Calculated properties

Q: What does rev-vdW-DF2 give for Rb2PdF5 (P4/mmm) (+2.4% biaxial strain in the (100) plane)?
A: The atomic volume is 20.4 Å^3/atom.

Q: What does DFT (LDA) give for MnAlGe (I4mm) (at the lattice parameters of MnAlSi) (remark: without LO-TO splitting)?
A: The top zone-centre optical mode is 437 1/cm.

Q: What does MACE-MPA-0 (machine-learned potential) give for AuPt2Zn (I-4m2) (biaxially strained by -2% in the (001) plane)?
A: The atomic volume is 15.6 Å^3/atom.

Q: What does DFT-HSE06 give for Pb2CGe (I-42d) (remark: doubtful: it includes the strain energy of another functional's geometry)?
A: The ΔEf is 0.98 eV per atom.

Task: estimate the BEEF-vdW result for K2CdSiS4 (I-42m).
Answer: orientationally averaged effective hole mass (harmonic average) 1.800 m₀, shear modulus (VRH average) 12.63 GPa, VRH-averaged elastic modulus E 32.35 GPa, c11 43.51 GPa and c12 11.11 GPa

Task: estimate the DFT-HSE06 result for MoC (P21/m).
Answer: atomic volume 10.9 Å^3/atom

Q: What does r2SCAN+D3(BJ) give for RhAsSe (P2_13) (5 GPa)?
A: The atomic volume is 16.9 Å^3/atom.

Task: estimate the rVV10 result for GaSeF (P2_1/m).
Answer: ΔEf -1.37 eV per atom